DFT results

zinc-blende Ge0.5Si0.5, substitutional Ta impurity at the Si site, chemically ordered cell, net defect charge +1, Ta relaxes to a quasi-interstitial position next to its vacated site, carrier scattering of phonons omitted
functional: r2SCAN + T-matrix and Boltzmann transport
remark: this method missed its lab check on dopants that give free carriers; the real, disordered material conducts heat much less well
defect concentration giving ΔκL/κL,0 = −10% at 300 K: 8.8e+17 cm^-3
defect concentration giving ΔκL/κL,0 = −50% at 300 K: 1.4e+19 cm^-3

Si at the (10-11)[1-210] symmetric tilt grain boundary in hcp Ru, replacing Ru, 7.6 solute atoms per nm²
functional: PBEsol + Landauer transport
remark: the same calculation in r2SCAN missed its lab check on pure metals' clean boundaries; may not be converged
excess specific resistance relative to the clean boundary: 0.3 fΩ m²
specific resistance: 0.583 fΩ m²
mean electron reflection probability: 48.5 %
conductance per area from the Landauer formula: 0.8320 ×10¹⁵ S/m²

polar orthorhombic Pca2₁ HfO2 with an O vacancy at the 180° domain wall on (010), defect of charge +1 at the 3-coordinated O site (0.25, 0.75, 0.25) in paraelectric parent coordinates, one per 53 Å² of Pbca-like wall, tetragonal pattern inverted, polar layers unshifted, oxygen traversing the cation plane as the wall advances
functional: HSE06 on r2SCAN+rVV10 geometries
remark: not checked against measurements
domain-wall motion barrier without the defect, for the same wall area: 0.930 eV

hexagonal GaN, substitutional Ge impurity at the Ga site complexed with a N vacancy, ground-state configuration in each charge state
functional: DD-r2SCAN
remark: not checked against measurements
relaxation volume in charge state 0: -1.1 Å^3
dE_f/dε for biaxial strain in the (001) plane, tension positive, q = 0: 261 meV/%
strain coefficient of the formation energy for uniaxial stress along [100], tension positive, charge state q = 0: 88 meV/%

H2O impurity (one molecule, intact or as two OH) in amorphous 2:3:1 In-Ga-Zn oxide, at a site beside a void where it rests at charge 0 as two hydroxyls, with O bonded to In at 2.09 Å, In at 2.21 Å, and O bonded to Zn at 1.94 Å, In at 2.14 Å
functional: HSE06
remark: a learned potential made the glass; not checked against measurements, and a related check on crystals missed; one site in one model
energy of the hydroxyl pair with respect to the undissociated molecule: -0.52 eV

tetragonal (P42/nmc) ZrO2 with Ge on 6.25% of the cation sites, clamped to the polar phase's (111) plane at +2% biaxial strain, in its own lowest orientation, one quasi-random Zr30Ge2O64 cell
functional: LDA
remark: the same calculation in r2SCAN+rVV10 missed its lab check; the polar phase is strongly distorted; the tetragonal cell is distorted, and is tetragonal only on average
energy relative to the polar o-phase (Pca2_1) film: -23.9 meV per formula unit

amorphous InGaZnO4, In atom (bonded to 5 O at 2.06 to 2.34 Å), defect-free, quenched sample 1
functional: r²SCAN
remark: such values missed their lab check, which had only other elements; a learned potential made the glass
¹¹⁵In NQCC (C_Q): 248 MHz
asymmetry parameter η of the electric field gradient tensor: 0.34

gas-phase dissociation AlH2Ph⁻ → AlH2⁻ + Ph
functional: ωB97M-V//ωB97X-D3(BJ)
remark: not checked against measurements
E_diss at 0 K: 3.27 eV